According to DFT-r2SCAN, an added Pt atom in Ni1 Si2 (Fm3̄m) (Ni-site kick-out, with the displaced Ni kept in the cell) (remark: not checked against measurements; the real crystal may never be dilute in its defects) has a ΔEf relative to the most stable Pt site (Ni-rich limit set by E_f = 0 for a native defect) of 2.42 eV, a ΔEf relative to the most stable Pt site (Si-rich limit set by E_f = 0 for a native defect) of 3.53 eV and a defect formation energy relative to the lowest-energy Pt site, with chemical potentials halfway between their extremes of 2.78 eV.